[rev-vdW-DF2] H-covered In0.5Ga0.5P(001)-2×2, band of the rock of PH2 bonded to P (one mode per cell) at the reacting site after the step PH3(g) + H* → PH2* + H2(g) (at a surface P atom; with one H on each dimer), cell area 1.3 nm² (remark: not checked against measurements; the product may have lower forms): infrared intensity (per cell, field normal to the surface) = 0.0 km/mol
[rev-vdW-DF2] Si(001)-2×1 with all other surface sites capped by H, band of the rock of CH3 bonded to Ge (2 modes per cell) at the reacting site after the step SiH3CH3(g) → SiH3* + CH3* (at neighbouring atoms of two dimers in one row (bare Ge and bare Ge)), cell area 2.4 nm² (remark: not checked against measurements; the product may have lower forms): infrared intensity (per cell, field normal to the surface) = 0.5 km/mol
[DFT (PBEsol)] one-third dissociated H2S monolayer on zinc-blende ZnS(110) (one molecule per surface Zn, fragments SH and H), band of the bend of SH bonded to Zn (mixed with the bend of SH bonded to three Zn; one mode per cell), cell area 1.2 nm² (remark: not checked against measurements; rough, from few k-points): infrared intensity (per cell, summed over both in-plane directions) = 4.3 km/mol
[DFT (PBEsol)] hydroxyl-covered (0001) face of alpha-Al2O3 with 15.3 bridged OH groups/nm², band of the C-C stretch of CH bonded to two C and Hf (mixed with the bend of CH bonded to two C and Hf; the highest in wavenumber of 4 such; one mode per cell) at the reacting site after the step O-H* + Hf(MeCp)2Me(OMe) → O-Hf(MeCp)2(OMe)* + CH4, cell area 1.4 nm² (remark: not checked against measurements; the product may have lower forms): infrared intensity (per cell, field normal to the surface) = 0.0 km/mol
[r²SCAN+rVV10] otherwise H-covered Ge(110), band of the bend of SiH bonded to Ge (one mode per cell) at the reacting site after the step SiH3* → SiH* + H2(g) (at two bonded surface atoms (Ge-SiH3 and Ge-H)), 1.4 nm² cell (remark: not checked against measurements; this method's intensities are noisy on Si and Ge, and weak ones by twofold or more; the product may have lower forms): infrared intensity (per cell, field normal to the surface) = 0.3 km/mol
[DFT (PBEsol)] (3 NH2 + NH3)/GaN(0001) with one adsorbate atop every surface Ga, band of the torsion of NH2 bonded to Ga (the 4th highest in wavenumber of 4 such; 2 modes per cell), cell area 1.0 nm² (remark: not checked against measurements; the slab has an unscreened polarization field; less sure, as it couples to atoms that were held): infrared intensity (per cell, field normal to the surface) = 0.0 km/mol
[r²SCAN+rVV10] α-cristobalite SiO2(101) surface with 4.9 NH2/nm², band of the symmetric C-H stretch of CH3 bonded to C (3 modes per cell) at the reacting site after the step N-H* + Hf(NEtMe)4 → N-Hf(NEtMe)3* + HNEtMe, cell area 1.6 nm² (remark: not checked against measurements; one of several forms of this termination; the product may have lower forms): infrared intensity (per cell, field normal to the surface) = 1.2 km/mol
[rev-vdW-DF2] hydroxylated monoclinic HfO2(-111), with 2.3 terminal OH and 2.3 bridging OH per nm², band of the O-H stretch of OH bonded to two Hf (the lower in wavenumber of 2 such; one mode per cell) at the reacting site after the step O-HfCl3* + H2O → O-HfCl2(OH)* + HCl (earlier: HfCl4 binds at O-H and loses Cl as HCl), 1.3 nm² cell (remark: not checked against measurements; the product may have lower forms): infrared intensity (per cell, field normal to the surface) = 0.6 km/mol
[rev-vdW-DF2] clean Si0.5Ge0.5(001)-2×1, band of the Si-H stretch of SiH bonded to two Ge and Si (one mode per cell) at the reacting site after the step SiH4(g) → SiH3* + H* (at the two atoms of one dimer (bare Si and bare Si)), 2.5 nm² cell (remark: not checked against measurements; the product may have lower forms): infrared intensity (per cell, field normal to the surface) = 13 km/mol
[rev-vdW-DF2] stepped 4H-SiC(000-1) (bilayer steps, H-covered), band of the bend of SiH bonded to three C (2 modes per cell) at the reacting site before the step SiH2(g) + H* → SiH3* (at a surface Si atom at a step's edge; with very narrow terraces), cell area 2.6 nm² (remark: not checked against measurements; less sure, as it couples to atoms that were held): infrared intensity (per cell, field normal to the surface) = 18 km/mol
[rev-vdW-DF2] β-Si3N4(0001) covered with NH2 (6.0 nm⁻²) and NH (6.0 nm⁻²), band of the symmetric N-H stretch of hydrogen-bonded NH2 bonded to Si (the lower in wavenumber of 2 such; 2 modes per cell) at the reacting site after the step N-MoF5* + N2H4 → N-MoF4(NHNH2)* + HF (earlier: MoF6 binds at N-H and loses F as HF; one surface proton had also moved), cell area 1.5 nm² (remark: not checked against measurements; the product may have lower forms): infrared intensity (per cell, field normal to the surface) = 16 km/mol
[r²SCAN+rVV10] AlN(10-10), with one NH2 on each top Al and one H on each top N, band of the skeletal bend at N bonded to two C and Hf (mixed with the rock of CH3 bonded to C; antisymmetric Hf-N stretch of N bonded to two C and Hf; one mode per cell) at the reacting site after the step N-H* + Hf(NEtMe)4 → N-Hf(NEtMe)3* + HNEtMe, 0.9 nm² cell (remark: not checked against measurements; noisy force constants; the product may have lower forms): infrared intensity (per cell, field normal to the surface) = 0.1 km/mol